First-principles data

CH$_{3}$CH$_{2}$NCH$_{2}$_ads → CH$_{2}$CH$_{2}$NCH$_{2}$_ads + H_ads on aluminum-terminated Ni$_{2}$Al$_{3}$(10$\bar{1}$1) by optB88-vdW//rev-vdW-DF2 (remark: not checked against measurements) -> reaction energy (each species adsorbed separately) 0.08 eV
α-cristobalite SiO$_{2}$(101) with 4.9 Q3 silanols per nm², etch step (*O)3Si(OH) + HF(g) + NH3(g) → (*O)3SiF + H2O(g) + NH3(g) (HF replacing OH, with NH3 as the proton's relay), lateral cell area of 1.63 nm² by ωB97M-V//r2SCAN+rVV10 with a CCSD(T) cluster correction (remark: not checked against measurements) -> reaction energy (from the separated reactants to the separated products) -0.33 eV, reaction energy (from the separated reactants to the adsorbed products, before desorption) -1.27 eV, desorption energy of both gaseous products 0.94 eV
the reaction SiF3CH3* → CH3* + SiF3* on Si-terminated HfSi(210) (axes b < c < a) by optB88-vdW//rev-vdW-DF2 (remark: not checked against measurements) -> reaction energy (each species adsorbed separately) 0.25 eV
the reaction TiI4* + Si* → TiI3* + SiI* on Si/Ti-terminated C54-TiSi2(131) (axes a < b < c) by optB88-vdW//rev-vdW-DF2 (remark: this method puts whole depositions too far uphill) -> reaction energy (each species adsorbed separately) -0.11 eV
bond-breaking step Al(CH$_{3}$)$_{3}$I* → Al(CH$_{3}$)$_{2}$I* + CH$_{3}$* on the Al/Cu-terminated (101) slab of θ-CuAl$_{2}$ by rev-vdW-DF2 (remark: this method puts whole depositions too far uphill; an adsorbate has partly split) -> reaction energy (each species adsorbed separately) -0.55 eV
Ni(tmeda)Cl$_{2}$* + Al(C$_{2}$H$_{5}$)$_{3}$* → Ni(tmeda)Cl* + Al(C$_{2}$H$_{5}$)$_{3}$Cl* on Al-terminated NiAl(100), tmeda: tetramethylethylenediamine by RPBE//rev-vdW-DF2 (remark: this method puts whole depositions too far uphill) -> reaction energy (each species adsorbed separately) -0.48 eV
amorphous Al2SiO5, reaction Al-O + H2 → Al-H + H-O of one molecule with one Al-O bond, at one 1.76 Å bond picked as typical, with the attacked Al bonded to 4 O, and the leaving O to 3 Al at angles of 114° and 128° to the bond by r2SCAN+rVV10 (remark: this method missed its lab check on reaction energies; a learned potential made the glass; the search is unsure in glasses with a metal; the attacked bond doesn't fully break) -> reaction energy (from the free gas and the empty glass, negative if favourable) 2.06 eV
bare (110) surface of GaAs, etch step (*As)2(*AsH)GaCl → the surface without it + GaCl(g) (GaCl leaving; once the site has reacted with 1 HCl), periodic slab with a lateral area of 1.35 nm² by RPBE//r2SCAN+rVV10 (remark: not checked against measurements; it's only for a move to another site) -> reaction energy (to the adsorbed products, before desorption) 1.02 eV
the reaction Si3H8* → SiH3SiHSiH3* + H* on Si-terminated NbSi2(10-12) precovered with 13.7 Si per nm², 1.53 nm² cell by rev-vdW-DF2 (remark: not checked against measurements; the layer has a lower arrangement that the search missed) -> reaction energy (each species adsorbed separately) -0.95 eV
step CH$_{3}$OH* + I* → CH$_{3}$O* + HI* on Mo(321) with a preadsorbed I coverage of 5.4 nm⁻², simulation cell of 1.11 nm² in the surface plane by r2SCAN+rVV10//rev-vdW-DF2 (remark: not checked against measurements) -> reaction energy (each species adsorbed separately) 0.39 eV
bare wurtzite ZnO(10-10), reaction AlMe2* → AlMe* + Me* (further dissociation; following AlMe3 → AlMe2* + Me*; the grafted Al is bonded to two O and one Zn of the surface), 1.34 nm² cell by r2SCAN+rVV10 (remark: not checked against measurements) -> reaction energy -0.08 eV
step in which adsorbed CH$_{2}$CH(CH$_{2}$)O and adsorbed O react to give adsorbed CH$_{2}$CH(CH)O and adsorbed OH on Ir(100) by RPBE//rev-vdW-DF2 (remark: not checked against measurements) -> reaction energy (each species adsorbed separately) -0.06 eV
the reaction CH3Cl* → CH3* + Cl* on Al/Cu-terminated η2-CuAl(001) (axes b < c < a) by r2SCAN+rVV10//rev-vdW-DF2 (remark: not checked against measurements) -> reaction energy (each species adsorbed separately) -2.26 eV
amorphous La2Hf2O7, reaction La-O + NH3 → La-NH2 + H-O of one molecule with one La-O bond, at one 2.43 Å bond picked for a low transition state, with the attacked La bonded to 5 O, and the leaving O to 1 Hf and 2 La at angles of 118° and 129° to the bond by r2SCAN on r2SCAN+rVV10 geometries (remark: the same calculation in r2SCAN+rVV10 missed its lab check on reaction energies; a learned potential made the glass; other bonds change too; the search is unsure in glasses with a metal; the attacked bond doesn't fully break) -> reaction energy (from the free gas and the empty glass, negative if favourable) 0.34 eV
amorphous WO3, reaction W-O + H2O → W-OH + H-O of one molecule with one W-O bond, at one 2.06 Å bond picked for a low transition state, with the attacked W bonded to 6 O, and the leaving O to 2 W at an angle of 105° to the bond by r2SCAN+rVV10 (remark: this method missed its lab check on reaction energies; a learned potential made the glass; other bonds change too; its cells are open ones, with large voids; the search is unsure in glasses with a metal; the molecule falls apart with no barrier; includes a lasting rearrangement of the glass) -> reaction energy (from the free gas and the empty glass, negative if favourable) -0.85 eV
the reaction MoOBr2* → MoBr2* + O* on Mo/Si-terminated tetragonal MoSi2(110) by optB88-vdW//rev-vdW-DF2 (remark: this method puts whole depositions too far uphill) -> reaction energy (each species adsorbed separately) 0.38 eV
reaction Rh(MeCp)* → Rh(cyclo[C(CH2)CHCHCHCH])* + H* on Rh(211) precovered with 5.6 O per nm², simulation cell of 1.07 nm² in the surface plane by r2SCAN+rVV10//rev-vdW-DF2 (remark: this method puts whole depositions too far uphill; the search may have missed a lower arrangement of the layer; the slab's lower magnetic state isn't used) -> reaction energy (each species adsorbed separately) -0.23 eV
reaction AlH(CH3)2* → AlH(CH3)* + CH3* on Al-terminated RuAl(100) precovered with 1.9 dmbd per nm², 1.61 nm² cell, dmbd: 2,3-dimethylbutadiene by RPBE//rev-vdW-DF2 (remark: this method puts whole depositions too far uphill; the program warned about an electronic state) -> reaction energy (each species adsorbed separately) -0.15 eV
*PF$_{3}$ → *PF$_{2}$ + *F on the Co/Si-terminated CoSi$_{2}$(110) facet by RPBE//rev-vdW-DF2 (remark: not checked against measurements) -> reaction energy (each species adsorbed separately) 0.13 eV
dimer-reconstructed Si(100)-(2×1) surface with each dimer atom capped by one Cl, etch step (*Si)SiCl3 + *Si-Cl → *Si-*Si + SiCl4(g), where the two that stay were already bonded before the step (SiCl4 leaving, with a neighbour's Cl; once the site has reacted with 2 Cl2; Ge in place of one of the site's Si neighbours), lateral cell area of 1.18 nm² by RPBE//r2SCAN+rVV10 (remark: not checked against measurements; includes the strain of a crowded layer; other bonds change too) -> reaction energy (to the adsorbed products, before desorption) -2.78 eV
reaction ZrCp2Cl2* + SiCl3* → ZrCp2Cl* + SiCl4* on Si-terminated ZrSi2(021) (axes c < a < b) by rev-vdW-DF2 (remark: this method puts whole depositions too far uphill) -> reaction energy (each species adsorbed separately) 1.32 eV
bare GaSb(110) surface, etch step (*Cl)(*SbH)GaCl2 → the surface without it + GaCl3(g) (GaCl3 leaving; once the site has reacted with 3 HCl), lateral cell area of 1.58 nm² by ωB97M-V//r2SCAN+rVV10 (remark: not checked against measurements) -> reaction energy (to the separated products) 1.45 eV
otherwise bare Ge(001)-(2×1), reaction Br* + H* → HBr(g) (recombinative desorption) at facing atoms of two dimer rows (Ge-Br and Ge-H), 2.56 nm² slab cell by HSE06-D3(BJ)//r2SCAN+rVV10 (remark: not checked against measurements) -> reaction energy (to the separated products) 1.79 eV
hydroxylated bixbyite In$_{2}$O$_{3}$(111) (3.4 bridging OH nm⁻²), reaction OH* + HCOOH → O2CH* + H2O (surface group's replacement), 1.78 nm² slab cell by rev-vdW-DF2//r2SCAN+rVV10 (remark: not checked against measurements; the product isn't quite the equation's) -> reaction energy (from the separated reactants to the separated products) -0.70 eV, reaction energy (from the separated reactants to the adsorbed products, before desorption) -1.26 eV, desorption energy of the gaseous product 0.56 eV
α-Al$_{2}$O$_{3}$(0001) hydroxylated to 15.3 bridging OH/nm², reaction O-H* + O-Al(OMe)2* → (O)2Al(OMe)* + MeOH (later ligand exchange; following O-H* + Al(OMe)3 → O-Al(OMe)2* + MeOH; the grafted Al is bonded to one O and two OH of the surface), periodic cell with a 1.37 nm² cross section by RPBE//r2SCAN+rVV10 (remark: not checked against measurements) -> reaction energy (to the separated products) -0.12 eV, reaction energy (to the adsorbed products, before desorption) -0.31 eV, desorption energy of the gaseous product 0.19 eV
bare TiN(100) surface, reaction AlCl3 → AlCl2* + Cl* (dissociative adsorption), 1.16 nm² slab cell by RPBE//r2SCAN+rVV10 (remark: not checked against measurements) -> reaction energy (from the separated reactants to the product) -0.62 eV
reaction Mo(CH3C(CH2)(CH3)N)((CH3)3CN)(N(CH3)2)2* → Mo((CH3)3CN)(N(CH3)2)2* + CH3C(CH2)(CH3)N* on Si-terminated Mo5Si3(110) by RPBE//rev-vdW-DF2 (remark: this method puts whole depositions too far uphill) -> reaction energy (each species adsorbed separately) -1.46 eV
H$_{2}$O* → OH* + H* on Ru(0001) precovered with 1.3 hfac nm⁻², 1.59 nm² cell, hfac: hexafluoroacetylacetonate by rev-vdW-DF2 (remark: not checked against measurements) -> reaction energy (each species adsorbed separately) -0.07 eV
amorphous organosilicate dielectric (SiCOH) with a CH$_{2}$ bridge fraction of 0.25 (model composition Si$_{32}$C$_{16}$O$_{48}$H$_{32}$), reaction Si-O + CH3OH → Si-OCH3 + H-O of one molecule with one Si-O bond, single typical site: bond length 1.62 Å, Si under attack with 3 O and 1 C neighbors, departing O with 2 Si neighbors and a bond angle of 133° by PBE0-D3(BJ) on r2SCAN+rVV10 geometries (remark: the same calculation in r2SCAN+rVV10 missed its lab check on reaction energies; the glass is a bond-switching model) -> reaction energy (from the free gas and the empty glass, negative if favourable) 1.17 eV
adsorbate-free β-Si$_{3}$N$_{4}$(10$\bar{1}$0), etch step ClF3(g) → ClF2 (on 2 N) + F (on 1 Si), with the surface's N-Si and N-Si parted (ClF3 breaking its Cl-F bond), periodic slab with a lateral area of 1.32 nm² by rev-vdW-DF2//r2SCAN+rVV10 (remark: not checked against measurements) -> reaction energy (from the separated reactants to the product) -5.35 eV
the reaction Si3H8* → SiH3SiH2SiH2* + H* on Ni/Si-terminated NiSi(111) precovered with 1.9 dmap per nm², 1.54 nm² cell, dmap: 1-dimethylamino-2-propoxide by optB88-vdW//rev-vdW-DF2 (remark: not checked against measurements; an adsorbed state may be short-lived; it may split as it lands; the layer rearranges into a lower form than its reference; the layer has a lower arrangement that the search missed) -> reaction energy (each species adsorbed separately) -1.08 eV
the reaction HfHCp(NH)Cl* → HfHCpCl* + NH* on Hf/N-terminated HfN(100) by rev-vdW-DF2 (remark: this method puts whole depositions too far uphill) -> reaction energy (each species adsorbed separately) 1.43 eV